Simulation summary

At the r2SCAN on r2SCAN+rVV10 geometries level, a C atom (bonded to 2 F, and to 2 Ir of the surface) of intact adsorbed CF2 on Ir(111) (clean surface) (surface concentration Γ = 0.98 nm⁻²) shows a ground-state QTAIM charge of C of 1.01 e, a Bader charge on core-ionised C, counting the hole's positive charge of 0.32 e and a screening electrons gained by the adsorbate with the core hole (Bader count, which overstates charge transfer) of 1.09.
At the RPBE + harmonic transition-state theory level, N migration by the interstitial mechanism in Co (P63/mmc) (ferromagnetic, in the fastest direction, within the (001) plane, under 1 bar of N2, as if the solution stayed dilute and no compound formed) (remark: this method missed its lab check on diffusivities) shows a base-10 logarithm of the permeability in atoms per meter per second at 100 °C of -10.1, a base-10 logarithm of the permeability in atoms per meter per second at 400 °C of 2.5 and a base-10 logarithm of the permeability in atoms per meter per second at 800 °C of 8.5.
According to HSE06 on r2SCAN+rVV10 geometries, polar orthorhombic (Pca21) Hf0.5Zr0.5O2 with Sc on 6.25% of the cation sites and Ta on 6.25% of the cation sites (stress-free, one quasi-random Hf14Zr14Sc2Ta2O64 cell, uniform polarization reversal through the tetragonal structure) has a theoretical Eg (at the transition state) of 5.52 eV.
At the transition-state theory with Eckart tunneling on r2SCAN-D4//ωB97X-D3(BJ) level, the gas-phase reaction Si(CH3)2(N(CH3)2)2 + Si(NH2)4 → Si(CH3)2(N(CH3)2)(NHSi(NH2)3) + HN(CH3)2 (second reactant: a molecular model of an amino group; surface modeled: silicon nitride) (remark: not checked against measurements) shows a log₁₀[k∞(100 °C)/(cm³ molec⁻¹ s⁻¹)] of -34.8, a log₁₀[k∞(200 °C)/(cm³ molec⁻¹ s⁻¹)] of -30.9, a log₁₀[k∞(300 °C)/(cm³ molec⁻¹ s⁻¹)] of -28.4 and a log₁₀[k∞(400 °C)/(cm³ molec⁻¹ s⁻¹)] of -26.6.
According to rev-vdW-DF2 with HSE06 band edges, interstitial Ti (Ti_i) in zinc-blende BN (chemical potentials referenced to the elemental phases) (remark: a lower state may be missing; an unsure finite-size correction; not checked against measurements) has a formation energy with the Fermi level at midgap of 15.17 eV and a defect charge state q (EF at midgap) of 2 e.
According to ωB97M-V/SMD//B3LYP-D4, the aqueous cleavage of the Si-O bond of Si(OH)F2-OSiH3 (a cluster model of SiO2) by H2SO4 (3 further explicit waters, etchant at 1 mol/L, its parts already together, associative path) (remark: this method missed its lab check; in ωB97M-V/SMD it lies below a neighboring minimum, so is no barrier from that side) has a Gibbs free energy of the second transition state (H transfer) relative to the separated reactants at 25 °C of 63.0 kJ mol⁻¹.
According to transition-state theory on optB88-vdW//r2SCAN+rVV10, the reaction Mo(NtBu)2(NMe2)* + H2 → MoH(NtBu)(NHtBu)(NMe2)* on AlN(0001), with NH2 on three in four of the top Al atoms and NH3 on the rest, carrying the product of N-H* + Mo(NtBu)2(NMe2)2 → N-Mo(NtBu)2(NMe2)* + HNMe2 (supercell area 1.00 nm², p_gas = 10 Pa) (remark: not checked against measurements; the polar slab has an unscreened field; the precursor's own reaction is doubtful; with estimated vibrations) has a log10(k/s⁻¹) from the adsorbed state at 250 °C of -8.7.
At the B2GP-PLYP-D3(BJ)//ωB97X-D3(BJ) level, the gas-phase dissociative ionization e⁻ + TiCp2Me → TiCpMe⁺ + Cp + 2 e⁻ (remark: not checked against measurements) shows a 0 K thermochemical threshold energy of 10.32 eV.
At the rev-vdW-DF2 on r2SCAN+rVV10 geometries level, one CH4 molecule in organosilicate glass (SiCOH) with CH3/Si = 2/3 (Si27C18O45H54 model) (remark: not checked against measurements; the glass is a bond-switching model; in some cells the gas only turns or shifts at the saddle, or one of the path's saddles is unconfirmed, so the barrier may be too low, or a lower path may be missing, or the top is approximate, as no saddle converged, or what the saddle joins is unconfirmed, or the barrier is only a lower bound for its path) shows an activation energy for permeation, from the gas phase to the top of the easiest path through the glass (median of 5 cells) of 0.23 eV and a median diffusion barrier over 5 cells (highest point on the lowest-barrier path through the glass, relative to the lowest-energy site) of 0.44 eV.
According to r2SCAN+rVV10, the reaction Ru(chd)(CO)3 → C9H7O3Ru* + H* (by C-H scission; Ru(chd)(CO)3 = tricarbonyl(1,3-cyclohexadiene)ruthenium) on bare C54-TiSi2(001) (1.57 nm² cell) (remark: this method missed its lab check on barriers; the slab has a lower form) has an ETS relative to the separated reactants of -2.27 eV.
At the r2SCAN on r2SCAN+rVV10 geometries level, a surface N atom (bonded to H and Si, and to Si of the adsorbate; accepting an H bond from N, donating an H bond to N; 0.1 Å above the adsorbate-free surface's top heavy atom) beside the adsorbed product of the step N-H* + SiMe2(NMe2)2 → N-SiMe(NMe2)2* + CH4 on β-Si3N4(0001) surface with 6.0 NH2 and 6.0 NH groups per nm² (surface concentration Γ = 0.67 nm⁻²) (remark: the product may have lower forms) shows a ground-state QTAIM charge of N of -2.01 e and a Bader charge on core-ionised N, counting the hole's positive charge of -1.58 e.
At the r2SCAN + T-matrix and Boltzmann transport level, a P-for-As substitution (PAs) in AlAs (neutral defects at 1e20 cm⁻³) (remark: this method missed its lab check) shows a κL (300 K, boundary MFP 20 nm) of 8.20 W/(m·K), a κL (300 K, boundary MFP 100 nm) of 20.2 W/(m·K) and a κL (300 K, boundary MFP 1000 nm) of 43.3 W/(m·K).